Simulation summary

## gaseous MoClBr4⁺, singlet, cation of: tetrabromochloromolybdenum
ωB97X-D3(BJ) results
remark: a ground state's spin is unsure
largest Br-Mo-Cl angle: 158 degrees

## Σ67 (337)[1-10] symmetric tilt grain boundary in fluorite CoSi2
RPBE results
remark: not checked against measurements; may include another fault beside the boundary; a lower structure may exist; may depend on the cell's size
work of separation: 2.52 J/m²

## monoclinic InGaZnO₄ [P2/m], H–vacancy defect pair (Hᵢ–V(Zn)), ordered cation arrangement, net magnetization 1 μB (q = +2), 0 μB (q = +1)
DD-r2SCAN results
mass-weighted displacement ΔQ between the charge states (+2/+1): 3.21 amu^½ Å
largest displacement of an atom between the charge states (+2/+1): 0.22 Å

## I atom transfer from adsorbed Al(C₂H₅)₃I to the Al-terminated Al₃Ta(110) surface, leaving Al(C₂H₅)₃*
optB88-vdW//rev-vdW-DF2 results
remark: this method puts whole depositions too far uphill
reaction energy (each species adsorbed separately): -0.29 eV

## *RhO(CH₂CHCHCH₂) → *Rh(CH₂CHCHCH₂) + *O over Rh(211)
RPBE//rev-vdW-DF2 results
activation barrier from the adsorbed reactant: 0.16 eV

## SiO₂/4H-SiC (polar faces, model 4), C atom (bonded to 1 C at 1.53 Å and 3 Si at 1.98 to 1.99 Å; 1.6 Å from the defect's centre; 3.2 Å into the 4H-SiC from the interface at the C face (000-1) of 4H-SiC) at a Si vacancy (charge +2; 3.9 Å into the 4H-SiC from the interface at the C face (000-1) of 4H-SiC) in a stack
r2SCAN ΔSCF on HSE06 geometries results
remark: atoms' shifts narrowly missed their lab check; one small model of the interface; atoms move off their sites
core-level C 1s binding-energy shift (relative to the same atom without the defect): 1.79 eV

## alpha-Al2O3 [R-3c], interstitial Al, charge 0, spin 1/2, about C3 symmetry, nucleus: Al with 3 O at 1.81 Å, part of the defect and with the most spin
r2SCAN on HSE06 geometries results
remark: the state is in doubt; the isotropic part lacks core polarization
isotropic ²⁷Al hyperfine coupling a: 701 MHz
axial ²⁷Al hyperfine coupling b (A∥ = a + 2b): 36.6 MHz

## organosilicate glass (SiCOH) with one methyl group to each Si (modelled as Si22C22O33H66), reaction Si-O + HBr → Si-Br + H-O of one molecule with one Si-O bond, at one 1.65 Å bond picked for a low product, with the attacked Si bonded to 3 O and 1 C, and the leaving O to 2 Si at an angle of 128° to the bond, in the product
r2SCAN+rVV10 results
remark: the glass is a bond-switching model
Bader charge of the attacked Si: 3.02 e
Bader charge of the leaving O: -1.46 e
Bader charge of the molecule's Br: -0.71 e
Bader charge of the transferred H: 0.63 e